[r2SCAN meta-GGA] BaCl2 (space group P-62m): total magnetic moment per atom = 0.00 μB per atom
[r2SCAN meta-GGA] Cs2PdBr4 (cesium tetrabromopalladate(II)) (space group No. 123): calculated Eg (direct) = 1.70 eV
[r2SCAN meta-GGA] F6In2NaY (space group No. 225): enthalpy of formation = -3.00 eV per atom
[r2SCAN+rVV10] AgF6Ru (space group No. 148): theoretical density = 4.84 g/cm3, ΔE vs. competing phases = -73 meV per atom, cohesive energy = 3.75 eV per atom
[r2SCAN meta-GGA] AuFe2Mn2Zn (space group No. 129): theoretical density = 9.60 g/cm3, ΔE vs. competing phases = 103 meV per atom, cohesive energy = 3.53 eV per atom, density of states at the Fermi level = 0.39 per eV per atom
[DFT (PBE)] Cu3BS3 (space group Cmc21): cell volume per atom = 15.0 Å^3/atom
[DFT (PBE)] HO5SV (space group No. 15): total magnetic moment per atom = 0.25 μB per atom
[r2SCANh] MgP2Sn (space group No. 115): calculated Eg (direct) = 1.49 eV, theoretical density = 3.44 g/cm3
[r2SCAN+U] Li3MgNbO5 (space group No. 8): cell volume per atom = 9.3 Å^3/atom
[r2SCAN meta-GGA] LiLu2NbO6 (space group No. 14): cell volume per atom = 11.6 Å^3/atom
[r2SCAN meta-GGA] Eu2HfMgO6 (space group No. 146): cell volume per atom = 12.9 Å^3/atom
[r2SCAN meta-GGA] NiOs2Re (space group No. 63): theoretical density = 19.54 g/cm3, cohesive energy = 7.09 eV per atom, density of states at the Fermi level = 0.71 per eV per atom
[r2SCAN+U+rVV10] Cl5CoW (space group No. 67): total magnetic moment per atom = 0.00 μB per atom
[DFT (PBE)] STa2 (space group No. 129): calculated bandgap = 0.00 eV
[AFQMC on cohesion (against r2SCAN)] ZnAs2 (space group I4122): AFQMC correction to E_coh = -0.04 eV per atom
[r2SCAN meta-GGA] AlTcTi2 (space group No. 123): theoretical density = 5.94 g/cm3, ΔE vs. competing phases = -27 meV per atom, cohesive energy = 5.38 eV per atom, density of states at the Fermi level = 0.35 per eV per atom
[r2SCAN+U] AlB2CoO6 (space group No. 148): cell volume per atom = 7.9 Å^3/atom
[a fit to the RPA's screening (on r2SCAN's bands)] I6LaTh (space group No. 87): range-separation parameter μ = 1.15 Å⁻¹
[r2SCAN meta-GGA] Cu3MnO9Sr4 (space group No. 223): maximum altermagnetic spin splitting = 0.10 eV
[r2SCAN meta-GGA] GaGe2La (space group No. 164): enthalpy of formation = -0.58 eV per atom
[HSE06+D3] F2INaPb (space group No. 107): total magnetic moment per atom = 0.00 μB per atom
[r2SCAN meta-GGA] MnSiY (space group No. 62): theoretical density = 4.96 g/cm3, cohesive energy = 4.66 eV per atom, density of states at the Fermi level = 0.80 per eV per atom
[r2SCAN meta-GGA] YNb3O6 (space group Immm): theoretical density = 6.26 g/cm3, cohesive energy = 6.95 eV per atom
[r2SCAN meta-GGA] CuPYb (space group No. 109): cell volume per atom = 17.6 Å^3/atom